Simulation summary

With r2SCAN meta-GGA, we obtain for RbClO3 (R3m) a stiffness coefficient c11 of 41.4 GPa, a stiffness coefficient c12 of 13.8 GPa, a stiffness coefficient c13 of 14.8 GPa, a stiffness coefficient c33 of 22.1 GPa, a stiffness coefficient c44 of 13.1 GPa and a stiffness coefficient c14 of -1.0 GPa. With r²SCAN+rVV10 and r²SCAN, we obtain for GaBaSb (No. 156) a stiffness coefficient c11 of 71.9 GPa, a stiffness coefficient c12 of 20.8 GPa, a stiffness coefficient c13 of 29.4 GPa, a stiffness coefficient c33 of 55.3 GPa, a stiffness coefficient c44 of 34.3 GPa and a stiffness coefficient c14 of -16.2 GPa. Calculations on Al2InN3 (No. 36) with r2SCAN meta-GGA yield a stiffness coefficient c11 of 343 GPa, a stiffness coefficient c12 of 128 GPa, a stiffness coefficient c13 of 102 GPa, a stiffness coefficient c22 of 335 GPa, a stiffness coefficient c23 of 103 GPa and a stiffness coefficient c33 of 334 GPa. Calculations on defect chalcopyrite Al2ZnTe4 with r²SCAN+rVV10 and r²SCAN yield a stiffness coefficient c16 of 0.4 GPa.